Computed values

Task: estimate the LAK on r2SCAN geometries result for an O atom (bonded to 2 In and 1 Zn; 3.64 Å from the defect) at interstitial H (charge +1; as a hydroxyl; nearest metals Zn at 2.3 Å, Zn at 2.4 Å, Zn at 2.8 Å, Zn at 2.8 Å and Zn at 2.8 Å) in indium zinc oxide (amorphous, 1 In per 5 Zn) (remark: such values missed their lab check; a learned potential made the glass).
Answer: quadrupole coupling C_Q of ¹⁷O 5.27 MHz